Relaxed structures from a DFT study of one H2O molecule on free-standing monolayer h-BN with a 13-atom hole (the three rings about one B) whose 9 rim atoms each carry one H

They can include metastable forms, forms that only their symmetry keeps from distorting, and reference structures, such as a clean host or a free molecule. Many lattices were held, and may come from another functional. Learned potentials proposed many of the starting structures, and made any amorphous part.

A sheet (41 B, 11 H, 42 N and 1 O atoms), relaxed in r2SCAN+rVV10:
95
Lattice="14.9898 8.6544 0 -14.9898 8.6544 0 0 0 14" pbc="T T F"
H -1.258 2.661 6.035
H 1.249 2.668 5.966
N -1.252 3.666 6.107
N 1.244 3.671 6.063
B -0.005 4.353 6.129
H 2.739 1.587 6.183
B 3.774 2.186 6.241
N 3.752 3.611 6.237
B 2.495 4.338 6.188
N -0.004 5.792 6.248
N -3.755 3.605 6.348
B -2.501 4.333 6.254
B 4.999 4.336 6.337
N -2.504 5.776 6.318
N 2.498 5.779 6.282
B -1.254 6.501 6.319
B 1.247 6.501 6.302
H -12.092 8.394 6.346
N -9.997 10.107 6.322
H -2.738 1.585 6.438
B -3.776 2.182 6.437
N 6.243 3.61 6.393
B -5.004 4.333 6.397
N -9.983 5.764 6.436
N -7.494 5.771 6.43
N -5 5.773 6.392
N 4.995 5.775 6.38
B -11.234 6.485 6.402
B -8.744 6.492 6.42
B -6.248 6.494 6.415
B -3.751 6.495 6.38
B 3.745 6.496 6.361
N -11.21 7.906 6.361
N -8.747 7.936 6.393
N -6.25 7.937 6.424
N -3.752 7.936 6.428
N -1.254 7.94 6.403
N 1.247 7.94 6.388
N 3.746 7.937 6.42
B -10.002 8.654 6.356
B -7.5 8.656 6.412
B -5.001 8.657 6.449
B -0.004 8.656 6.431
B 2.497 8.657 6.428
N -7.498 10.1 6.423
B -8.742 10.824 6.379
N 2.536 14.405 6.417
H 1.672 14.922 6.354
N -6.248 3.609 6.451
B -7.498 4.33 6.454
B 7.492 4.331 6.476
N 7.487 5.772 6.506
B 6.242 6.495 6.458
N 6.243 7.936 6.485
B -2.504 8.657 6.452
B 4.995 8.657 6.465
B 7.493 8.656 6.525
N -5.001 10.099 6.496
N -2.504 10.097 6.526
N -0.004 10.097 6.506
N 2.496 10.097 6.477
N 4.994 10.099 6.488
N 7.492 10.099 6.514
N 9.994 10.106 6.527
B -6.25 10.819 6.481
B -3.753 10.82 6.549
B 1.247 10.812 6.509
B 3.745 10.821 6.489
B 6.244 10.819 6.495
B 8.738 10.823 6.497
N -6.253 12.259 6.522
N 1.241 12.257 6.546
N 3.745 12.26 6.491
N 6.246 12.26 6.479
B 2.495 12.987 6.486
B 4.997 12.981 6.468
N 9.974 5.763 6.639
B 8.736 6.491 6.577
N 8.739 7.936 6.574
B 9.994 8.654 6.609
B -1.254 10.812 6.558
N -3.753 12.259 6.619
N -1.248 12.255 6.645
B -0.002 12.945 6.646
B -5.005 12.98 6.598
B 11.224 6.484 6.71
N 11.197 7.907 6.713
H 12.075 8.403 6.742
B -2.504 12.986 6.68
H 0.003 14.137 6.738
N -2.548 14.404 6.754
H -1.681 14.919 6.777
O 0.336 16.757 7.367
H 0.41 0.285 7.843
H 0.514 16.08 8.034

A sheet (41 B, 11 H, 42 N and 1 O atoms), relaxed in r2SCAN+rVV10:
95
Lattice="14.9898 8.6544 0 -14.9898 8.6544 0 0 0 14" pbc="T T F"
H -1.259 2.673 5.832
H 1.251 2.671 5.843
N 1.246 3.675 5.933
N -1.251 3.672 5.964
B -0.001 4.357 6.005
H 2.742 1.585 6.098
N 3.753 3.61 6.145
B -2.5 4.336 6.137
B 2.497 4.339 6.08
B 3.775 2.185 6.171
N -3.753 3.607 6.229
N -2.502 5.777 6.231
N -0.002 5.794 6.154
N 2.5 5.78 6.185
B -1.252 6.502 6.238
B 1.249 6.503 6.217
H -2.736 1.585 6.298
B -3.775 2.183 6.308
N 6.244 3.61 6.321
B -5.002 4.334 6.301
B 5 4.336 6.252
N -4.999 5.774 6.315
N 4.996 5.776 6.29
B -3.749 6.495 6.308
B 3.747 6.497 6.273
N -1.252 7.94 6.342
N 1.249 7.941 6.326
N 3.747 7.937 6.345
N -9.997 10.107 6.287
B -8.742 10.824 6.328
N -6.246 3.609 6.359
B -7.497 4.33 6.389
B 7.493 4.33 6.399
N -9.982 5.765 6.449
N -7.493 5.772 6.38
N 7.488 5.772 6.416
B -8.743 6.492 6.402
B -6.247 6.494 6.356
B 6.244 6.495 6.367
N -11.207 7.909 6.43
N -8.745 7.937 6.375
N -6.248 7.936 6.375
N -3.75 7.936 6.372
N 6.245 7.937 6.395
H -12.082 8.41 6.43
B -10 8.655 6.361
B -7.499 8.656 6.375
B -4.999 8.657 6.399
B -2.501 8.657 6.399
B -0.002 8.656 6.382
B 2.499 8.658 6.374
B 4.997 8.658 6.391
B 7.496 8.656 6.426
N -7.498 10.099 6.379
N -5 10.098 6.448
N 4.996 10.099 6.432
N 7.495 10.1 6.419
N 9.997 10.106 6.406
B -6.249 10.819 6.429
B 6.246 10.819 6.427
B 8.74 10.822 6.393
N 6.248 12.26 6.429
N 9.974 5.762 6.543
B -11.233 6.487 6.475
B 8.737 6.492 6.479
N 8.742 7.936 6.464
B 9.999 8.653 6.489
N -2.502 10.096 6.483
N -0.002 10.096 6.483
N 2.498 10.097 6.453
B -3.752 10.82 6.501
B -1.253 10.812 6.53
B 1.249 10.812 6.508
B 3.748 10.821 6.465
N -6.253 12.259 6.454
N 3.748 12.26 6.502
B -5.005 12.979 6.524
B 4.999 12.981 6.462
N 2.54 14.407 6.541
H 1.669 14.913 6.548
B 11.223 6.484 6.603
N 11.202 7.906 6.59
H 12.09 8.384 6.625
N -3.753 12.258 6.561
N -1.247 12.254 6.625
N 1.243 12.255 6.591
B -2.504 12.985 6.622
B 2.498 12.986 6.551
B -0.002 12.944 6.677
N -2.549 14.404 6.659
H -1.686 14.926 6.661
H -0.001 14.134 6.802
O 14.396 8.469 7.343
H -0.768 0.722 7.622
H -0.478 16.634 8.168

A sheet (41 B, 11 H, 42 N and 1 O atoms), relaxed in r2SCAN+rVV10:
95
Lattice="14.9898 8.6544 0 -14.9898 8.6544 0 0 0 14" pbc="T T F"
H 0.178 0.582 5.825
H 13.758 8.98 6.357
O -0.335 0.545 6.643
H 2.745 1.586 7.213
B 3.775 2.183 7.336
H 1.218 2.653 7.303
N 1.236 3.661 7.321
H -1.222 2.646 7.356
N 3.749 3.607 7.381
N -1.252 3.654 7.397
B -0.009 4.347 7.385
B 2.488 4.33 7.374
N 2.493 5.775 7.445
N -9.996 10.104 7.43
N 6.241 3.608 7.529
B -2.499 4.322 7.512
B 4.996 4.333 7.481
N -2.506 5.769 7.539
N -0.008 5.79 7.457
N 4.991 5.772 7.531
B -1.258 6.496 7.525
B 1.243 6.498 7.483
B 3.739 6.493 7.513
N -11.21 7.906 7.503
N -8.748 7.933 7.52
H -12.083 8.409 7.502
B -10.001 8.652 7.478
B -8.744 10.821 7.507
N -3.759 3.599 7.605
B -5.007 4.329 7.618
B 7.488 4.328 7.628
N -7.498 5.768 7.589
N -5.003 5.768 7.587
B -8.747 6.489 7.562
B -6.251 6.49 7.584
B -3.752 6.489 7.58
B 6.237 6.492 7.618
N -6.252 7.932 7.579
N -3.755 7.931 7.612
N -1.258 7.937 7.593
N 1.243 7.939 7.558
N 3.74 7.934 7.572
B -7.501 8.653 7.55
B -5.004 8.653 7.617
B -2.507 8.654 7.64
B -0.008 8.654 7.612
B 2.491 8.656 7.59
B 4.988 8.655 7.625
N -7.5 10.097 7.561
N 2.49 10.097 7.642
B -6.253 10.816 7.635
N 6.241 12.257 7.644
B 4.992 12.979 7.626
B 7.487 12.981 7.631
N 2.533 14.405 7.616
N 5.002 14.417 7.581
H 1.661 14.911 7.621
B 3.751 15.139 7.565
N 7.483 5.769 7.671
N 6.238 7.934 7.651
B 7.486 8.653 7.715
N -5.004 10.095 7.661
N -2.508 10.094 7.717
N -0.009 10.096 7.69
N 4.988 10.097 7.65
N 7.486 10.096 7.71
H 12.245 10.236 7.741
B -3.757 10.816 7.732
B 1.241 10.812 7.69
B 3.74 10.819 7.65
B 6.237 10.817 7.669
B 8.731 10.82 7.722
B 11.207 10.833 7.716
N -6.257 12.257 7.681
N 1.235 12.257 7.736
N 3.74 12.259 7.654
N 8.737 12.259 7.66
B 2.49 12.986 7.672
N 9.968 5.759 7.849
B 8.729 6.488 7.774
N 8.731 7.933 7.787
N 9.985 10.102 7.794
B -1.259 10.81 7.755
N -3.76 12.254 7.817
B -0.008 12.946 7.843
B -5.011 12.976 7.787
B 9.981 8.652 7.879
N -1.254 12.253 7.859
B -2.513 12.977 7.917
H -0.006 14.141 7.918
B 11.213 6.477 7.993
N 11.182 7.902 8.039
N -2.562 14.393 8.055
H -1.69 14.893 8.136
H 12.044 8.406 8.175
